[r2SCAN on HSE06 geometries] wurtzite ZnO [P63mc, no. 186], N(O)–Cu(Zn), charge +3, spin 1/2, about Cs symmetry, nucleus: Zn with 3 O at 1.91 Å, 3.16 Å from the atom with the most spin, mean of 2 alike (remark: may be spin-contaminated; the isotropic part lacks core polarization): isotropic ⁶⁷Zn hyperfine coupling a = 5.63 MHz, axial ⁶⁷Zn hyperfine coupling b (A∥ = a + 2b) = 1.49 MHz
[r2SCAN on HSE06 geometries] wurtzite AlN, V(N)–Zn(Al), charge +1, spin 1/2, about Cs symmetry, nucleus: Zn with 3 N at 1.95 to 1.97 Å, part of the defect, 3.38 Å from the atom with the most spin (remark: the isotropic part lacks core polarization): isotropic ⁶⁷Zn hyperfine coupling a = -2.60 MHz, axial ⁶⁷Zn hyperfine coupling b (A∥ = a + 2b) = 5.16 MHz